ZnMnS2 (P3m1, #156), (11-20) face, film thickness 3.8 Å
functional: DFT (PBEsol)
remark: not the ground state
surface energy: 0.45 J/m2

In2NAs (R3m), (11-20) surface, 3.9 Å film
functional: PET-MAD-S 1.6 (machine-learned potential)
surface energy: 0.37 J/m2

BeLiAs (P4/nmm, #129), (100) face, film thickness 9.4 Å
functional: DFT (PBE)
surface energy: 0.59 J/m2

PbPdSr4 (Pmn2_1, #31), (100) face, film thickness 8.0 Å
functional: PET-OMAD-S (machine-learned potential)
surface energy: 0.35 J/m2

WGeSi (I4mm, #107), (110) face, film thickness 13.8 Å
functional: DFT (PBE)
remark: doubtful: it includes the strain energy of another functional's geometry
surface energy: 1.95 J/m2

rock salt CaO, (001) face, film thickness 7.2 Å
functional: DFT (PBEsol)
surface energy: 0.73 J/m2
measured: CaO (Fm-3m): mean surface energy = 1.31 J/m² (296 K, total surface energy, heat of solution)

WTi (Cmmm, #65), (010) face, film thickness 13.7 Å
functional: EAM (force field)
surface energy: 1.93 J/m2

MgAl4 (C2/m), (001) surface, 18.7 Å film
functional: AM05
remark: doubtful: it includes the strain energy of another functional's geometry
surface energy: 1.26 J/m2

zinc-blende InP (F-43m), (110) surface, 8.4 Å film
functional: optB86b-vdW
remark: doubtful: it includes the strain energy of another functional's geometry
surface energy: 0.75 J/m2
measured: surface energy = 0.86 J/m² ((110) face, fracture surface energy)

β-FeB (Pnma, #62), (001) face, film thickness 6.0 Å
functional: DFT (PBE)
surface energy: 2.70 J/m2

Mo2W (Fmmm, #69), (001) face, film thickness 19.9 Å
functional: DFT (PBEsol)
surface energy: 3.17 J/m2

InAuSe2 (R3m, #160), (11-20) face, film thickness 6.5 Å
functional: DFT (PBE)
remark: doubtful: it includes the strain energy of another functional's geometry
surface energy: 0.17 J/m2

GeSiO4 (Cmmm, #65), (100) face, film thickness 9.2 Å
functional: rSCAN
remark: doubtful: it includes the strain energy of another functional's geometry
surface energy: 1.46 J/m2

antifluorite Li2Se (Fm-3m, #225), (110) face, film thickness 4.3 Å
functional: MACE-MPA-0 (machine-learned potential)
surface energy: 0.41 J/m2

anatase-type ZrO2 (I41/amd), (110) surface, 8.5 Å film
functional: DFT (r2SCAN)
remark: doubtful: it includes the strain energy of another functional's geometry
surface energy: 1.68 J/m2
measured: ZrO2 (monoclinic, P21/c): mean surface energy = 3.4 J/m² (surface enthalpy, anhydrous surface, averaged over facets, calorimetry on nanoparticles)

RbFeCl3 (P63/mmc), (10-10) surface, 12.2 Å film
functional: DFT (r2SCAN)
surface energy: 0.12 J/m2